[r²SCAN on HSE06 geometries] ZrSiO4 (I4_1/amd), phosphorus-on-silicon substitution adjacent to a fluorine-on-oxygen substitution, charge +1, spin 1/2, about Cs symmetry, nucleus: O with 1 Si at 1.65 Å and 2 Zr at 2.18 to 2.25 Å, 2.57 Å from the atom with the most spin (remark: this charge is never the stable one; in a test radical the isotropic part was over 25% off the all-electron value): a_iso(¹⁷O) = -38.7 MHz, anisotropic ¹⁷O hyperfine coupling constant b (A∥ = a + 2b) = -10.1 MHz
[r²SCAN on HSE06 geometries] HfZrO4 (Pc), scandium-on-hafnium substitution adjacent to a scandium-on-hafnium substitution, polar orthorhombic phase, Hf and Zr in alternate (001) planes, charge -1, spin 1/2, about C1 symmetry, nucleus: O with 1 Sc at 2.06 Å, 1 Zr at 2.11 Å and 1 Hf at 2.16 Å, 2.63 Å from the atom with the most spin (remark: this charge is never the stable one; in a test radical the isotropic part was over 25% off the all-electron value): a_iso(¹⁷O) = -18.3 MHz, anisotropic ¹⁷O hyperfine coupling constant b (A∥ = a + 2b) = -15.8 MHz
[hybrid DFT (HSE06)] periclase (MgO), oxygen vacancy adjacent to a boron-on-magnesium substitution, charge +2, spin 1/2, about Cs symmetry, nucleus: O with 6 Mg at 2.08 to 2.13 Å, 3.67 Å from the atom with the most spin: a_iso(¹⁷O) = -14.6 MHz, anisotropic ¹⁷O hyperfine coupling constant b (A∥ = a + 2b) = -2.60 MHz, ¹⁷O NQCC = -0.60 MHz, asymmetry of the EFG tensor = 0.78, net spin within the atom's Voronoi cell = 0.017 electrons, PAW-sphere s spin population of the atom = 0.002 electrons
[r²SCAN on HSE06 geometries] corundum (Al2O3), copper interstitial defect adjacent to a nitrogen-on-oxygen substitution, charge +3, spin 3/2, about C1 symmetry, nucleus: O with 4 Al at 1.85 to 1.98 Å, 2.58 Å from the atom with the most spin (remark: in a test radical the isotropic part was over 25% off the all-electron value): a_iso(¹⁷O) = -5.78 MHz, anisotropic ¹⁷O hyperfine coupling constant b (A∥ = a + 2b) = -3.83 MHz